Computed values

Compound & System & Method & Remark & Result \\
\hline
Si(111):H (one H per top-layer Si) & reaction Si-H* + AlCl3 → Si-AlCl2* + HCl (ligand exchange on a hydrogen-ended surface), simulation box cross-sectional area: 1.15 nm2 & HSE06-D3(BJ)//r2SCAN+rVV10 with a CCSD(T) cluster correction & not checked against measurements & intrinsic activation energy (adsorbed state to transition state) 1.80 eV; TS energy relative to isolated reactants 1.10 eV; backward activation energy from the adsorbed product complex 0.66 eV; overall barrier for reaction and desorption, taken as the largest uphill energy difference from any earlier to any later state 1.80 eV \\
methyl-terminated amorphous SiO$_2$ with residual OH (2.8 Si-CH$_3$ and 1.4 OH per nm²), a model of SiOCH & reaction O-H* + MoF6 → O-MoF5* + HF, 1.45 nm² of surface per supercell & r2SCAN+rVV10 & this method missed its lab check on barriers; one patch of a glass that a learned potential made; the slab may have a lower form & barrier height measured from the adsorbed state 0.80 eV; E$_{TS}$ relative to the separated reactants 0.27 eV \\